Computed values

Q: What does r2SCAN ΔSCF on r2SCAN+rVV10 geometries give for an Al atom (in CH3Al; bonded to C, and to 3 O of the surface) of reacted AlMe3 (split into CH3Al (on O) and 2 × CH3 (on Al)) on bare α-Al2O3(0001) (coverage 0.73 per nm²) (remark: not checked against measurements; other products may be lower)?
A: The Al 2p3/2 binding energy shift relative to Al bonded to 3 C in gas-phase trimethylaluminum is -0.47 eV, the initial-state part of the Al 2p3/2 shift (relative to Al bonded to 3 C in gaseous AlMe3) is 0.56 eV and the final-state (screening) part of the Al 2p3/2 shift (relative to Al bonded to 3 C in gaseous AlMe3) is -1.03 eV.